Simulation summary

| Crystal | Space group | System | Functional | Remark | Result |
|---|---|---|---|---|---|
| WGe₂Ru | Fm3̄m, No. 225 | - | GGA-PBEsol | without LO-TO splitting | highest optical phonon frequency at Γ 211 cm⁻¹ |
| Cu₂ScGaO₄ | R3̄m, No. 166 | (2,2) superlattice | r²SCAN | - | mean atomic volume 11.9 Å³/atom |